Simulation summary

K2SnSi3O9 (space group P63/m) by r2SCAN => formation enthalpy -2.68 eV per atom
FrPrSe4 (space group P4/nbm) by r²SCAN+rVV10 => VB1–VB2 splitting 0.66 eV
ZnSc4Se2S (space group P2/m) by r2SCAN => orbital-resolved DOS at EF for Zn 3d (eV⁻¹ per Zn atom) 0.011, orbital-resolved DOS at EF for Sc 3d (eV⁻¹ per Sc atom) 0.56, orbital-resolved DOS at EF for Se 4p (eV⁻¹ per Se atom) 0.069, orbital-resolved DOS at EF for S 3p (eV⁻¹ per S atom) 0.031
ordered SrAg2Ga0.5Al1.5 (space group P-4m2) by r2SCAN => magnitude of CQ(Ga) 12.6 MHz, highest zero-field quadrupole resonance frequency of the Ga nuclei 6.31 MHz
CaInSn2Te4 (space group P2/m) by r²SCAN+rVV10 => computed band gap with SOC 0.00 eV
TlHoS2 (space group R-3m) by r²SCAN+rVV10 => VB1–VB2 splitting 1.03 eV
K3Sc2USe6 (space group C2/m) by HSE06 => computed lowest direct bandgap 1.14 eV
Nb2MoMn (space group Fm-3m) by r2SCAN => Nb–Mn nearest-neighbor distance 2.73 angstrom, Nb–Mo nearest-neighbor distance 2.73 angstrom
MnFe2Rh (space group I-4m2) by r2SCAN => unscreened plasma energy of the conduction electrons 3.96 eV, lowest of the three principal unscreened plasma energies 3.56 eV, lowest plasmon energy ħω_pl 11.14 eV, localised surface plasmon Q factor (−ε1/ε2) for 633 nm light 0.02, total solar absorptance of an opaque surface 38 %, visible light transmittance of a 10 nm film 16 %
KNaPtP2 (space group Cmcm) by r2SCAN => closest P–P contact distance 2.18 angstrom, Pt–P nearest-neighbor distance 2.40 angstrom, Na–P nearest-neighbor distance 2.89 angstrom, K–P nearest-neighbor distance 3.39 angstrom
Ta6Al7 (space group R-3m) by r2SCAN => ε2 at 0.5 eV excluding the intraband (Drude) term 76, ε2 at 0.75 eV excluding the intraband (Drude) term 45, ε2 at 1 eV excluding the intraband (Drude) term 33, ε2 at 1.25 eV excluding the intraband (Drude) term 25, ε2 at 1.5 eV excluding the intraband (Drude) term 26, ε2 at 2 eV excluding the intraband (Drude) term 25
CsKRuO4 (space group P21/m) by r2SCAN => mh* along b 47 m₀, hole mass 5° off [101] 48 m₀
Sc5CuZn4 (space group P4/mmm) by r2SCAN => volume-normalized absorption cross section of a small nanosphere in water (400–700 nm) 19 μm²/μm³, volume-normalized absorption cross section of a small nanosphere in water (700–1350 nm) 8.9 μm²/μm³
DyTiGe (space group P4/nmm) by r2SCAN => local magnetic moment on Dy excluding 4f moments -0.16 μB, local magnetic moment on Ti excluding 4f moments 0.74 μB
Ni2ZrSb (space group P63/mmc) by r2SCAN => Ni 3d PDOS per atom integrated over occupied states 8.9, DOS-weighted average of E − EF over occupied Ni 3d states -2.07 eV, Zr 4d PDOS per atom integrated over occupied states 3.2, DOS-weighted average of E − EF over occupied Zr 4d states -2.59 eV, Sb 5s PDOS per atom integrated over occupied states 1.5, DOS-weighted average of E − EF over occupied Sb 5s states -10.82 eV
Cu3PSe4 (space group I-42m) by r2SCAN => computed change in the smallest direct energy gap per unit volumetric strain -3.24 eV, bulk modulus −V(∂P/∂V) 72.3 GPa
Ni7Pt (space group Fm-3m) by r2SCAN => ε2 at 0.5 eV excluding the intraband (Drude) term 72, ε2 at 0.75 eV excluding the intraband (Drude) term 38, ε2 at 1 eV excluding the intraband (Drude) term 32, ε2 at 1.25 eV excluding the intraband (Drude) term 32, ε2 at 1.5 eV excluding the intraband (Drude) term 32, ε2 at 2 eV excluding the intraband (Drude) term 25
TmOs2Si2 (space group I4/mmm) by r2SCAN => ε2 at 0.5 eV excluding the intraband (Drude) term 46, ε2 at 0.75 eV excluding the intraband (Drude) term 34, ε2 at 1 eV excluding the intraband (Drude) term 25, ε2 at 1.25 eV excluding the intraband (Drude) term 20, ε2 at 1.5 eV excluding the intraband (Drude) term 13, ε2 at 2 eV excluding the intraband (Drude) term 6.8
Ag2ZnBi (space group P4/mmm) by r2SCAN => ε2 at 0.5 eV excluding the intraband (Drude) term 35, ε2 at 0.75 eV excluding the intraband (Drude) term 44, ε2 at 1 eV excluding the intraband (Drude) term 51, ε2 at 1.25 eV excluding the intraband (Drude) term 65, ε2 at 1.5 eV excluding the intraband (Drude) term 42, ε2 at 2 eV excluding the intraband (Drude) term 23
YRu2As2 (space group I4/mmm) by r2SCAN => λ_dip (reflectance) 530 nm, reflectance at the dip 41 %
SrCa3Ni (space group P-1) by r²SCAN+rVV10 => modulus of rigidity (G) 9.0 GPa, tensile modulus 23.5 GPa, Poisson's ratio 0.30, crystal density 2.47 g/cm³, bulk modulus −V(∂P/∂V) 19.3 GPa, universal elastic anisotropy index 2.8
La3AgO (space group Pnma) by r²SCAN+rVV10 => O 2p PDOS per atom integrated over occupied states 4.7, DOS-weighted average of E − EF over occupied O 2p states -5.21 eV
K2PuF7 (space group C2/c) by r2SCAN => splitting between the top valence band and the next same-spin band 0.00 eV, energy spacing ΔE between the α- and β-spin valence-band tops 0.72 eV
SrPd4Cu2Ga (space group R-3m) by r2SCAN => reflectivity at 450 nm 51 %, reflectivity at 550 nm 55 %, reflectivity at 633 nm 58 %, reflectivity at 650 nm 58 %
Li3PoO3(OH) (space group P21/m) by r²SCAN shifted to the HSE06 gap + spin-orbit coupling => static refractive index n(0) 1.88, optical dielectric constant 3.54, n at 589 nm 1.93, optical anisotropy Δn in the long-wavelength limit 0.084, optical birefringence at 589 nm 0.097, Abbe number Vd 25
Na2CaUSe4 (space group P2/m) by r²SCAN+rVV10 => volume per atom 25.8 Å^3/atom
SrAu6Al (space group P4/mmm) by r2SCAN => real relative permittivity (n² − k²) at 633 nm -14, imaginary part of the dielectric function at 633 nm 10
YNbRu2 (space group Fm-3m) by r2SCAN => plasma frequency ωp 2.63 eV, root mean square (RMS) electron velocity on the Fermi surface 5.29 ×10⁵ m/s, ρλ 38.9 ×10⁻¹⁶ Ω m²
Fe2CoAl4 (space group I4/mmm) by r2SCAN => saturation magnetization 0.27 T, spin polarization of the density of states at the Fermi level -5 %
RhPdAs (space group P4/nmm) by r2SCAN => second-order elastic constant C11 223 GPa, second-order elastic constant C12 131 GPa, second-order elastic constant C13 124 GPa, second-order elastic constant C33 305 GPa, second-order elastic constant C44 22.1 GPa, second-order elastic constant C66 81.8 GPa
La2Rh3PdSb4 (space group P-4m2) by r2SCAN => formation enthalpy -0.96 eV per atom
Cs4Pb3PuBr12 (space group C2/m) by r²SCAN+U => formation enthalpy -1.61 eV per atom